DFT results

compound & space group & method & minimum first-shell coordination distance d_min of B [Å] & first-shell B bond distance (max.) [Å] \\
\hline
Ag₂B₂SeTe₃ & C2, monoclinic & r2SCAN meta-GGA & 2.079 & 2.311 \\
AlB₃N₄ & Cm, monoclinic & r2SCAN+rVV10 & 1.465 & 1.475 \\